Computed values

Formula, Space group, Functional, ω_p [eV], "v_F,rms [×10⁵ m/s]", Product of resistivity and mean free path [×10⁻¹⁶ Ω m²], Minimum plasma frequency [eV], Highest plasma frequency ω_p in any direction [eV], Electrical resistivity times electron mean free path (ρ·λ) for transport along the best axis [×10⁻¹⁶ Ω m²]
intermetallic Nb13In3, Amm2, DFT-r2SCAN, 3.27, 2.88, 14.3, 3.01, 3.64, 11.7
titanium platinum telluride (Ti6PtTe2), P-62m, DFT-r2SCAN, 2.53, 2.70, 21.4, 1.46, 3.87, 9.36